Computed values

HSE06 gives V on Si's site near the interface of nitrided SiO2 on the polar faces of 4H-SiC (3.1 Å into 4H-SiC from interface 1, Si face (0001) of 4H-SiC against nitrided SiO₂) (remark: one site in one model; shallow levels aren't counted) a thermodynamically stable charge state with E_F at the 4H-SiC valence band maximum of 1 e and a q(E_F = E_C), 4H-SiC of -1 e.